Computed values

r²SCAN+U predicts that tetragonal Cr2SbO6 (#136) has an energy by which the lowest altermagnetic ordering is favored over its best non-AM competitor of -84.9 meV per magnetic atom.
r²SCAN+U gives Mn2CrO6 (P42/mnm) an energy by which the lowest altermagnetic ordering is favored over its best non-AM competitor of -4.8 meV per magnetic atom.
r²SCAN+U predicts that orthorhombic vanadium(IV) oxide (VO2) (#31) has an energy by which the lowest altermagnetic ordering is favored over its best non-AM competitor of -30.2 meV per magnetic atom.
r²SCAN+U gives monoclinic Na2Ni2(SO4)3 (#15) an energy by which the lowest altermagnetic ordering is favored over its best non-AM competitor of -0.1 meV per magnetic atom.
r²SCAN gives Y8MnFe4Sc2GaO24 (Cc) an energy by which the lowest altermagnetic ordering is favored over its best non-AM competitor of 8.1 meV per magnetic atom, a mean altermagnetic spin-splitting energy ⟨ΔE⟩ of 0.156 eV and a maximum altermagnetic spin splitting of 0.49 eV.
r²SCAN+U predicts that TaMoO4 (I41md) has an energy by which the lowest altermagnetic ordering is favored over its best non-AM competitor of -2.2 meV per magnetic atom.
r²SCAN gives orthorhombic manganese(II) molybdate (MnMoO4) (#62) an energy by which the lowest altermagnetic ordering is favored over its best non-AM competitor of -2.8 meV per magnetic atom.
r²SCAN predicts that Co5Ga8 (P4/mmm) has an energy by which the lowest altermagnetic ordering is favored over its best non-AM competitor of -2.7 meV per magnetic atom.
r²SCAN+U predicts that LiCrO2 (C2/c) has an energy by which the lowest altermagnetic ordering is favored over its best non-AM competitor of -9.2 meV per magnetic atom.
r²SCAN+U predicts that LiCr2NbVO8 (Cc) has an energy by which the lowest altermagnetic ordering is favored over its best non-AM competitor of 0.0 meV per magnetic atom.
r²SCAN+U predicts that monoclinic titanium sesquioxide (Ti2O3) (#15) has an energy by which the lowest altermagnetic ordering is favored over its best non-AM competitor of -7.3 meV per magnetic atom.
r²SCAN+U gives tetragonal NiMn2Sb2O10 (#136) an energy by which the lowest altermagnetic ordering is favored over its best non-AM competitor of -1.3 meV per magnetic atom.
r²SCAN+U gives orthorhombic CeMoO3 (#62) an energy by which the lowest altermagnetic ordering is favored over its best non-AM competitor of 0.0 meV per magnetic atom.
r²SCAN+U predicts that orthorhombic Cu3ZnBeO5 (#53) has an energy by which the lowest altermagnetic ordering is favored over its best non-AM competitor of -7.1 meV per magnetic atom.
r²SCAN+U gives cubic AlTi2O4 (#227) an energy by which the lowest altermagnetic ordering is favored over its best non-AM competitor of -11.2 meV per magnetic atom.
r²SCAN+U predicts that monoclinic Cu2(BO3)(NO3) (#5) has an energy by which the lowest altermagnetic ordering is favored over its best non-AM competitor of -2.0 meV per magnetic atom.
r²SCAN+U predicts that La2CoIrO6 (P21/c) has an energy by which the lowest altermagnetic ordering is favored over its best non-AM competitor of -10.7 meV per magnetic atom.
r²SCAN gives tetragonal SrBiMn2ScO3 (#107) an energy by which the lowest altermagnetic ordering is favored over its best non-AM competitor of -2.9 meV per magnetic atom.
r²SCAN+U predicts that NdCu3Fe4O12 (Im-3) has an energy by which the lowest altermagnetic ordering is favored over its best non-AM competitor of -54.4 meV per magnetic atom.
r²SCAN+U+rVV10 predicts that MoNBr2 (Ama2) has an energy by which the lowest altermagnetic ordering is favored over its best non-AM competitor of -0.1 meV per magnetic atom.
r²SCAN+U predicts that tetragonal Ni2O(PO4) (#141) has an energy by which the lowest altermagnetic ordering is favored over its best non-AM competitor of -19.7 meV per magnetic atom.
r²SCAN+U gives monoclinic Co2Mn2VO6(PO4) (#5) an energy by which the lowest altermagnetic ordering is favored over its best non-AM competitor of -9.3 meV per magnetic atom.
r²SCAN+U gives cubic ZnMo2O4 (#227) an energy by which the lowest altermagnetic ordering is favored over its best non-AM competitor of -4.3 meV per magnetic atom.
r²SCAN+U predicts that monoclinic Fe2O(AsO4) (#12) has an energy by which the lowest altermagnetic ordering is favored over its best non-AM competitor of -18.9 meV per magnetic atom.